Calculated properties

| Formula | System | Functional | Remark | Transition-state destabilisation relative to the clean surface, both energies referenced to the gas (positive = less stable) [eV] |
|---|---|---|---|---|
| Mo(acac)3* ⟶ Mo(CH3C(O)CC(CH3)O)(acac)2* + H* over Mo(110) at a precoverage of 24.0 B nm⁻² | 1.75 nm² cell, acac: acetylacetonate | r2SCAN+rVV10//rev-vdW-DF2 | the same calculation in rev-vdW-DF2 missed its lab check on clean surfaces' barriers; the search may have missed a lower arrangement of the layer; the clean surface was searched harder than the layer; it binds differently on the clean surface | 5.52 |
| HCOOH* dissociation to HCO* + OH* on Ru(10-15) with 1.2 chd/nm² preadsorbed | 1.69 nm² cell, chd: 1,3-cyclohexadiene | RPBE//rev-vdW-DF2 | the clean surface's cell may differ in width | 0.18 |
| the reaction Rh(acac)(CO)2* → Rh(CH3C(O)CHC(CH2)O)(CO)2* + H* on Rh(111) precovered with 11.4 Al per nm² | 1.57 nm² cell, acac: acetylacetonate | rev-vdW-DF2 | this method missed its lab check on clean surfaces' barriers; the layer has a lower arrangement that the search missed; the surface itself rearranges; the search may have missed a lower arrangement of the layer; it binds differently on the clean surface; further bonds break past the saddle | 0.06 |
| the reaction HCHO* → CH2* + O* on Ir(111) precovered with 1.9 (Cp) per nm² | 1.61 nm² cell | rev-vdW-DF2 | this method missed its lab check on clean surfaces' barriers; the layer has a lower arrangement that the search missed; the clean surface's cell may differ in width | 0.10 |